At the vdW-DF-cx level, IrO2 (P42/mnm) shows a formation energy of -0.89 eV atom⁻¹. As measured, it has a formation enthalpy of -0.838 eV/atom (298 K).
According to RPBE, BiCu3S3 (P212121) has a formation energy of -0.18 eV atom⁻¹. Measurements on it find a formation enthalpy of -209.9 kJ/mol (298 K, EMF).
According to HSE06+D3, potassium triniobate (KNb<sub>3</sub>O<sub>8</sub>) (Cmcm) has a formation energy of -2.66 eV atom⁻¹.
At the PBE0 level, Hf<sub>5</sub>Sn<sub>3</sub> (P6<sub>3</sub>/mcm) shows a formation energy of -0.47 eV atom⁻¹.